Calculated properties

Crystal, Space group, System, Functional, Remark, Result
purple plague (AuAl2), "Fm-3m, no. 225", "lead incorporated on the gold sublattice, 1 in every 16 substituted", PBEsol, doubtful, D(E) averaged from about 0.4 eV below to about 0.4 eV above EF 0.289 states/eV per atom
Mg2FeRh4Ge, "P4/mmm, no. 123", "neutral magnesium monovacancy (site 2 of 2), supercell of 32 atoms", r²SCAN, -, average displacement of first-nearest-neighbor atoms away from the defect site -0.060 Å; largest displacement of a host atom 0.060 Å
YFe2GeP(100) surface, "I4mm, no. 107", 3.9 Å thick film, SOGGA, -, D(E) averaged from about 0.2 eV below to about 0.2 eV above EF 0.714 states/eV per atom; spin polarization around the Fermi energy -7.64 %; maximum local spin moment 1.280 Bohr magnetons
ZrPtSe2Te2, "P3m1, no. 156", "neutral zirconium monovacancy (next to 3 Se and 3 Te), supercell of 36 atoms", HSE06, -, D(E) averaged from about 0.4 eV below to about 0.4 eV above EF 0.237 states/eV per atom
Ti3TaC, C2/m, "B substituting for C, 1 in 6", PBEsol, -, energy of substitution 1.29 eV
HgZn7S4Te4, "P3m1, no. 156", "neutral sulfur monovacancy (site 4 of 4), pure-element reservoirs, 48-atom supercell", MACE-MPA-0 (machine-learned potential), -, formation energy E_f 3.43 eV
LiBa2RuO6, R-3m, "Mg substituting for Li, 1 in 4", r²SCAN, -, "lattice parameter a 5.721 Å; unit-cell parameter c 28.09 Å; ⟨dNN⟩ (dopant site, 6-fold coordination) 2.066 Å; relative change in mean atomic volume 0.819 %"
Ga4N3P(11-20) surface, "R3m, no. 160", 6.7 Å thick film, r²SCAN, -, surface energy γ 0.95 J/m2